First-principles data

[r2SCAN meta-GGA] SrMn2Bi2 in No. 164, in the CaMn2Bi2 lattice (remark: without LO-TO splitting): ω_max(Γ) = 176 cm⁻¹
[PBEsol+D3(BJ)] Cs2RbTlCl4 in I4/mmm (remark: without LO-TO splitting): ω_max(Γ) = 154 cm⁻¹